Compound; Case; Functional; Remark; Result
atomic H adsorbed on a free monolayer of WSe2; coverage 0.66 per nm²; r2SCAN+rVV10; not checked against measurements; "binding energy to the surface (negative if bound) -0.93 eV; adsorption energy relative to ½ H2 1.40 eV"
IrF6* on Si-precovered Ir(111), 7.8 Si nm⁻²; 1.03 nm² cell; RPBE//rev-vdW-DF2; "the same calculation in rev-vdW-DF2 missed its lab check on clean surfaces; the surface itself rearranges; an adsorbed state may be short-lived; it may split as it lands"; ΔE_ads (negative for stable adsorption) -3.50 eV
O2 adsorbed on Si-terminated hexagonal MoSi2(10-11); -; r2SCAN+rVV10//rev-vdW-DF2; the same calculation in rev-vdW-DF2 missed its lab check; "ΔE_ads (negative for stable adsorption) -2.86 eV; ΔE_f [H2O(g)/H2(g) reference] 2.10 eV"
HfCl4 on the clean wurtzite ZnO(10-10) surface; coverage 0.75 per nm², intact; rev-vdW-DF2//r2SCAN+rVV10; not checked against measurements; binding energy to the surface (negative if bound) -3.44 eV
trimethyl(pyrrolidino)silane adsorbed on amorphous Si3N4 with 4.3 NH2 and 4.3 NH per nm²; coverage 0.86 per nm², intact; r2SCAN+rVV10; "not checked against measurements; one small patch, and a learned potential made the glass; the surface is metastable, as it has a lower form"; binding energy to the surface (negative if bound) -0.84 eV
ZnEt2 adsorbed on bare monoclinic ZrO2(-111); coverage 0.75 per nm², intact; RPBE-D3//r2SCAN+rVV10; not checked against measurements; binding energy to the surface (negative if bound) -0.97 eV
CF3 on H-terminated Si0.5Ge0.5(100)-(2×1), with one H per dimer atom; coverage 0.82 per nm², intact; RPBE-D3//r2SCAN+rVV10; "not checked against measurements; one random arrangement of the alloy; at best metastable, as a reacted form is lower in r2SCAN+rVV10; a bond of the surface opens"; binding energy to the surface (negative if bound) -0.95 eV
AlMe3 adsorbed on bare amorphous Al2O3; coverage 0.90 per nm², intact; HSE06-D3//r2SCAN+rVV10; "not checked against measurements; one small patch, and a learned potential made the glass; counts from the monomer, though the vapour can be largely dimers; at best metastable, as a reacted form is lower in r2SCAN+rVV10"; binding energy to the surface (negative if bound) -2.68 eV
Cl2 on fluorinated m-HfO2(001) (7.6 bridging F/nm²); coverage 0.95 per nm², intact; HSE06-D3//r2SCAN+rVV10; "not checked against measurements; one of several forms of this termination; the surface is metastable, as it has a lower form"; binding energy to the surface (negative if bound) -0.57 eV
HBr on clean β-Mo2N(001); coverage 0.69 per nm², intact; vdW-DF2; "the same calculation in r2SCAN+rVV10 missed its lab check; the surface is metastable, as it has a lower form; at best metastable, as a reacted form is lower in r2SCAN+rVV10"; binding energy to the surface (negative if bound) -0.36 eV
atomic O adsorbed on bare CoSi2(111), ending in a Si-Co-Si trilayer; coverage 0.91 per nm²; r2SCAN+rVV10; "not checked against measurements; a bond of the surface opens"; "binding energy to the surface (negative if bound) -5.88 eV; adsorption energy relative to ½ O2 -3.05 eV"
SiMe3(NMe2) adsorbed on a free monolayer of MoS2; coverage 0.72 per nm², intact; rev-vdW-DF2//r2SCAN+rVV10; not checked against measurements; binding energy to the surface (negative if bound) -0.54 eV
1-methoxy-2-methyl-2-propanol adsorbed on bare Cu(111); coverage 1.14 per nm², intact; vdW-DF2; the same calculation in r2SCAN+rVV10 missed its lab check; binding energy to the surface (negative if bound) -0.57 eV
N2O adsorbed on a free sheet of graphene; coverage 0.77 per nm², intact; RPBE-D3//r2SCAN+rVV10; -; binding energy to the surface (negative if bound) -0.16 eV
EtNH2 adsorbed on bare Ru(0001); coverage 0.99 per nm², intact; rev-vdW-DF2; the same calculation in r2SCAN+rVV10 missed its lab check; binding energy to the surface (negative if bound) -1.43 eV
atomic F adsorbed on Si(100)-(2×1), with one F on each dimer atom; coverage 0.85 per nm²; r2SCAN+rVV10; "not checked against measurements; a bond of the surface opens"; "binding energy to the surface (negative if bound) -4.07 eV; adsorption energy relative to ½ F2 -3.21 eV"
atomic oxygen adsorbed on the Ge(100)-(2×1) surface with one OH and one H per dimer, all OH groups on the same side of the dimer row; coverage 0.78 per nm²; HSE06-D3//r2SCAN+rVV10; "not checked against measurements; a bond of the surface opens"; "binding energy to the surface (negative if bound) -5.33 eV; adsorption energy relative to ½ O2 -2.61 eV"
AlH2Cl on the mixed aluminum/nickel-terminated NiAl (110) surface; -; rev-vdW-DF2; this method missed its lab check; "ΔE_ads (negative for stable adsorption) -1.97 eV; formation energy referenced to solid Al and gas-phase HCl and H2 -2.16 eV"
MoI4/Mo(321); -; optB88-vdW//rev-vdW-DF2; "the same calculation in rev-vdW-DF2 missed its lab check; some starts fell apart, so it may be short-lived"; "ΔE_ads (negative for stable adsorption) -6.70 eV; formation energy referenced to solid Mo and gas-phase HI and H2 -7.97 eV"
SiF3I on the mixed nickel/silicon-terminated NiSi (111) surface; -; rev-vdW-DF2; this method missed its lab check; "ΔE_ads (negative for stable adsorption) -0.40 eV; formation energy with HF(g), SiH4(g), HI(g) and H2(g) as reference species -4.82 eV"
MoF6 on clean anatase TiO2(101); coverage 0.86 per nm², intact; r2SCAN+rVV10; "not checked against measurements; at best metastable, as a reacted form is lower in r2SCAN+rVV10"; binding energy to the surface (negative if bound) -0.65 eV
Hf(NMe2)4 adsorbed on θ-TaN(0001), with a full layer of NH in the places of the next N; coverage 1.12 per nm², intact; rev-vdW-DF2; "not checked against measurements; an idealized termination"; binding energy to the surface (negative if bound) -0.80 eV
Al(CH3)3 adsorbed on Al/Sc-terminated Al3Sc(111) precovered with 2.5 acac per nm²; 2.03 nm² cell, acac: acetylacetonate; RPBE//rev-vdW-DF2; "the same calculation in rev-vdW-DF2 missed its lab check on clean surfaces; the layer rearranges into a higher form than its reference, and a lower one may exist"; ΔE_ads (negative for stable adsorption) 0.35 eV
trimethyl(pyrrolidino)silane adsorbed on TiN(111), with a full layer of O in the places of the next N; coverage 1.08 per nm², intact; rev-vdW-DF2; "not checked against measurements; an idealized termination; a bond of the surface opens"; binding energy to the surface (negative if bound) -1.34 eV
HF on the α-cristobalite SiO2(101) facet with 4.9 Cl atoms per nm²; coverage 0.61 per nm², intact; RPA+rSE@PBEsol//r2SCAN+rVV10; not checked against measurements; binding energy to the surface (negative if bound) -0.25 eV
Ir(acac)(CO)2 adsorbed on Al/Ir-terminated IrAl(110); acac: acetylacetonate; rev-vdW-DF2; this method missed its lab check; "ΔE_ads (negative for stable adsorption) -2.72 eV; formation energy relative to Ir(s), CH4(g), H2O(g) and H2(g) 7.02 eV"
SiH3F on Si-terminated Mo3Si(110); -; r2SCAN+rVV10//rev-vdW-DF2; the same calculation in rev-vdW-DF2 missed its lab check; "ΔE_ads (negative for stable adsorption) -1.72 eV; E_f [HF(g)/SiH4(g)/H2(g) reference] -2.88 eV"
RuO3 adsorbed on Al-terminated RuAl(100) precovered with 16.7 O per nm²; 1.07 nm² cell; r2SCAN+rVV10//rev-vdW-DF2; "the same calculation in rev-vdW-DF2 missed its lab check on clean surfaces; the surface itself rearranges; the layer rearranges into a lower form than its reference; an adsorbed state may be short-lived; the layer has a lower arrangement that the search missed"; "ΔE_ads (negative for stable adsorption) -3.57 eV; shift in adsorption energy vs. the clean surface (positive if weaker) 3.33 eV"
C2H6 on the mixed silicon/titanium-terminated Ti5Si3 (0001) surface; -; r2SCAN+rVV10//rev-vdW-DF2; "the same calculation in rev-vdW-DF2 missed its lab check; run without spin, with rev-vdW-DF2's change with spin added; the program warned about an electronic state"; "ΔE_ads (negative for stable adsorption) -0.42 eV; ΔE_f [CH4(g)/H2(g) reference] 0.38 eV"
SiH(NMe2)3 adsorbed on bare rutile SnO2(110); coverage 0.78 per nm², intact; HSE06-D3//r2SCAN+rVV10; "not checked against measurements; depends on the slab's thickness; at best metastable, as a reacted form is lower in r2SCAN+rVV10"; binding energy to the surface (negative if bound) -2.50 eV
Cl2 adsorbed on 4H-SiC(0001), with one H on each top Si atom; coverage 1.02 per nm², intact; RPBE-D3//r2SCAN+rVV10; not checked against measurements; binding energy to the surface (negative if bound) -0.18 eV
pyridine adsorbed on bare bixbyite Y2O3(111); coverage 0.52 per nm², intact; rev-vdW-DF2//r2SCAN+rVV10; -; binding energy to the surface (negative if bound) -1.23 eV